Calculations on the (11$\bar{2}$0) CdZnTe$_2$ surface [P3m1] (film 6.8 angstroms in thickness) with HSE06@PBE yield an electron affinity of 3.3 eV. With PBE, we obtain for a neutral missing N atom (v$_{N}$) (site 4 of 4) in Mg$_2$GeSiN$_4$ [Pc] (32-atom simulation cell) an average nearest-neighbor outward relaxation at the defect site of -0.037 Å and a largest atomic shift in the host crystal of 0.136 Å.